Computed values

amorphous Si3N4 with 4.3 NH2 and 4.3 NH per nm², reaction N-H* + MoCl5 → N-MoCl4* + HCl at a full inhibitor layer of benzenethiol (bound by PhSH + NH2* → C6H5S* + NH3; 3.4 per nm²), less one molecule per cell,, 1.16 nm² cell
functional: rev-vdW-DF2//r2SCAN+rVV10
remark: not checked against measurements; from a constrained structure, not a true saddle; its edge-sharing tetrahedra may be unusually reactive; one patch of a glass that a learned potential made; the slab has a lower form
TS energy relative to separated reactants: -0.67 eV
E_a from the adsorbed state: 0.44 eV
transition-state energy difference between the inhibited and uninhibited surfaces (inhibited − uninhibited, each at its best site): 0.16 eV

free-standing phosphorene monolayer with S at one P site
functional: rev-vdW-DF2
remark: not checked against measurements
formation energy when neutral (from α-S and black P): 0.70 eV
formation energy when neutral (with P from the monolayer itself and the rest from the elements): 0.81 eV